Calculated properties

## a-InGaZnO$_4$ (low density, 4.75 g/cc), In atom (neighbours O at 2.12, 2.15, 2.17, 2.20 and 2.23 Å; nearest metal Zn at 3.17 Å; 4.34 Å from the defect) at interstitial H (charge 0; as H on metal; nearest metals Zn at 1.7 Å, Ga at 2.0 Å, Zn at 3.3 Å, Zn at 3.7 Å and In at 3.7 Å)
HSE06 on r²SCAN geometries results
remark: a learned potential made the glass; the structure isn't a minimum in HSE06; this method's Ga and In couplings were 30 to 70% too small in two measured radicals; the isotropic part lacks core polarization; this form is never the stable one in HSE06
isotropic ¹¹⁵In hyperfine coupling: -47.6 MHz
principal ¹¹⁵In hyperfine value (smallest in size): -46.4 MHz
principal ¹¹⁵In hyperfine value (middle in size): -48.2 MHz
principal ¹¹⁵In hyperfine value (largest in size): -48.3 MHz